Calculated properties

With r2SCAN+rVV10, we obtain for the band of the Hf-Cl stretch of Cl bonded to Hf (one mode per cell) at the reacting site after the step O-HfCl3* + H2 → O-HfHCl2* + HCl (earlier: HfCl4 binds at O-H and loses Cl as HCl) on hydroxylated α-cristobalite SiO2(101) (single silanols, 4.9 OH/nm²) (in-plane cell area of 1.6 nm²) (remark: not checked against measurements; the product may have lower forms) an infrared intensity (per cell, field normal to the surface) of 37 km/mol. With RPBE//rev-vdW-DF2, we obtain for atomic B adsorbed on Mo(110) precovered with 24.0 B per nm² (1.75 nm² cell) (remark: the same calculation in rev-vdW-DF2 missed its lab check on clean surfaces; the search may have missed a lower arrangement of the layer; the clean surface's cell may differ in width) a change in adsorption energy from the clean surface (positive if weaker) of -1.03 eV. With PBEsol on HSE06 geometries, we obtain for a pair made of tungsten at the indium position and the gallium vacancy in monoclinic indium gallium zinc oxide (InGaZnO4) in #10 (Ga and Zn ordered in rows, charge -1, spin 1/2, on the In site with 6 O at a mean 2.19 Å, about C1 symmetry, nucleus: In with 6 O at 2.13 to 2.31 Å, 3.34 Å from the atom with the most spin) (remark: sensitive to the k-mesh) a quadrupole coupling eQVzz/h of ¹¹⁵In of 239 MHz and a net spin on the atom (in its Voronoi cell) of 0.025 electrons. With ωB97M-V//ωB97X-D3(BJ), we obtain for the gas-phase ligand-exchange reaction WO2(CH3)Cl + Al(CH3)3 → WO2(CH3)2 + Al(CH3)2Cl (remark: not checked against measurements; the saddle lies below the separated products) an activation enthalpy at 298 K (from separated reactants, singlet path) of -57.2 kJ/mol. With PBEsol on rescaled r2SCAN geometries, we obtain for cleavage through a sheet of Ag on Cu sites in the (111) plane of Cu in Fm-3m (6.03 Ag per nm² or 1 per 3 primitive cells of the plane, neutral cell, cut between atomic planes 2.06 Å apart) (remark: not checked against measurements) a change in the rigid work of separation per Ag atom (from the pure crystal's) of -0.40 eV, a peak traction (in rigid separation, estimated at r2SCAN's peak opening) of 21.0 GPa and a relative change in the peak traction (from the pure crystal's, estimated at r2SCAN's peak opening) of -11.2 %. With DD-RSH-CAM, we obtain for tin at the antimony position in tetragonal ordered AlSb0.5As0.5 in #115 (ordered alloy) (remark: this method missed its lab check on levels) an emission width at 300 K (electron capture at charge 0) of 0.29 eV. Calculations on solid Pt(C8H8F6NO2)2 (C8H8F6NO2 has SMILES COCCN=C(C=C([O-])C(F)(F)F)C(F)(F)F) (hypothetical P-1 molecular crystal with the packing of its Pd counterpart, primitive cell with Z = 2, disorder represented by an ordered model) with r2SCAN+rVV10//rev-vdW-DF2 (remark: the same calculation in rev-vdW-DF2 missed its lab check on differences between like compounds; melting and decomposition are ignored) yield a log10 of the vapor pressure in Pa (25 °C) of -9.0, a log10 of the vapor pressure in Pa (75 °C) of -4.9, a log10 of the vapor pressure in Pa (125 °C) of -1.9, a log10 of the vapor pressure in Pa (175 °C) of 0.5 and a sublimation temperature at a vapor pressure of 1 Torr of 491 K. Calculations on tetragonal zirconium oxide (ZrO2) in #137 (tetragonal structure, uniaxial tension along [100], other stresses relaxed) with r2SCAN (remark: past the first instability in r2SCAN) yield a true tensile stress (at 2.5% tensile strain) of 5.59 GPa, a true tensile stress (at 5% tensile strain) of 10.4 GPa, a true tensile stress (at 7.5% tensile strain) of 14.5 GPa, a true tensile stress (at 10% tensile strain) of 17.9 GPa, a true tensile stress (at 12.5% tensile strain) of 20.1 GPa and a true tensile stress (at 15% tensile strain) of 21.3 GPa. With r2SCAN ΔSCF on r2SCAN+rVV10 geometries, we obtain for a Cl atom (in Cl5Si2; bonded to Si; accepting an H bond from O) of the adsorbed product of the step O-H* + Si2Cl6 → O-Si(SiCl3)Cl2* + HCl (SiCl3 = trichlorosilyl) on OH-terminated β-Ga2O3(010) with 5.8 terminal and 5.8 bridging hydroxyls per nm² (adsorbed at a surface density of 0.73 × 10¹⁴ per cm²) (remark: its lab check passed, but had no case like this; the product may have lower forms) a core-level Cl 2p3/2 binding energy (from the vacuum level of the adsorbate-free surface, calibrated to one measured line) of 203.34 eV. With LAK on r2SCAN geometries, we obtain for a Ga atom (bonded to 5 O; 3.93 Å from the defect) at an O vacancy (charge +2; the missing O was bonded to 2 In, 1 Ga and 1 Zn; nearest metals Ga at 2.1 Å, In at 2.3 Å, Zn at 2.6 Å, In at 3.1 Å and Zn at 3.3 Å) in amorphous 1:2:1 indium-gallium-zinc oxide (remark: such values missed their lab check; a learned potential made the glass) a quadrupole coupling C_Q of ⁷¹Ga of -28.1 MHz. Calculations on a pair made of scandium at the aluminum position and the aluminum vacancy in aluminium nitride (AlN) (charge -2, spin 1/2, about C1 symmetry, nucleus: Al with 4 N at 1.86 to 1.89 Å, 1.89 Å from the atom with the most spin) with PBEsol on HSE06 geometries yield a quadrupole coupling eQVzz/h of ²⁷Al of -4.19 MHz and a net spin on the atom (in its Voronoi cell) of 0.004 electrons. Calculations on an In atom (neighbours O at 2.06, 2.08, 2.15, 2.18 and 2.23 Å; nearest metal Ga at 3.06 Å; 2.29 Å from the defect) at an O vacancy (charge +2; the missing O was bonded to 1 In and 2 Ga; nearest metals Ga at 2.1 Å, In at 2.3 Å, Ga at 3.1 Å, Ga at 3.5 Å and In at 3.6 Å) in a-InGaO (In:Ga = 1:5) with HSE06 on r2SCAN geometries (remark: such values missed their lab check, which had only other elements; a learned potential made the glass) yield a quadrupole coupling C_Q of ¹¹⁵In of 203 MHz and a field-gradient asymmetry η of 0.66. With (RPA+rSE)@PBEsol//r2SCAN+rVV10, we obtain for the reaction O(surface) + H2S(g) → S(surface) + H2O(g) on initially bare α-Al2O3(0001), after replacing 10.2 O per nm² by S (surface area of 1.37 nm² per cell) (remark: not checked against measurements; a rebuilt layer, which a real surface needn't reach) a mean reaction energy (from zero up to this coverage) of 0.96 eV. With PBE0-D3(BJ)/SMD//B3LYP-D4, we obtain for HF2⁻-induced splitting of Zr(OH)3-OZr(OH)3 (ZrO2 model cluster) at its Zr–O bond under aqueous conditions (explicit solvation +1 H₂O, etchant 1 mol·L⁻¹, initial binding of the incoming group at the metal) (remark: this method missed its lab check; the change with temperature is unreliable; the metal has fewer neighbors than in many solids, so may react far more easily than its film; the metal may hold too few waters; with so few waters the barrier may be far off; ωB97M-V's barriers on metals are below measured ones; forms with a further bridge, which can be much lower, were left out) a log10 of the Eyring rate per bond in s⁻¹ (80 °C, 1 mol/L of etchant) of 4.7. With ωB97M-V/SMD//B3LYP-D4, we obtain for the aqueous oxidation of the Si-Si bond of SiH(OSiH3)(SiH3)-SiH3 (a cluster model of silicon's native oxide) by peracetic acid with HF (3 extra waters included explicitly, relative to the preassociated etchant at 1 M, multistep oxidation path) (remark: this method missed its lab check; the change with temperature is unreliable) a Gibbs energy barrier at 80 °C (largest rise from the reactants or any minimum reached first) of 103.6 kJ/mol and a log10 of the Eyring rate per bond in s⁻¹ (80 °C, 1 mol/L of preassociated etchant) of -2.5. Calculations on chlorine at the carbon position in 4H-carborundum (4H structure, h site of the C sublattice, defect charge -1, 1 × 10^20 defects per cm³, scattering by free carriers omitted) with r2SCAN + T-matrix and Boltzmann transport (remark: this method missed its lab check on dopants that give free carriers; the defect's scattering is probably a little low) yield a mean phonon-defect scattering rate from the force-constant change alone (2 THz) of 0.13 ns⁻¹, a mean phonon-defect scattering rate from the force-constant change alone (3 THz) of 0.89 ns⁻¹, a mean phonon-defect scattering rate from the force-constant change alone (4 THz) of 3.7 ns⁻¹, a mean phonon-defect scattering rate from the force-constant change alone (6 THz) of 36 ns⁻¹, a mean phonon-defect scattering rate from the force-constant change alone (8 THz) of 160 ns⁻¹ and a mean phonon-defect scattering rate from the force-constant change alone (12 THz) of 140 ns⁻¹.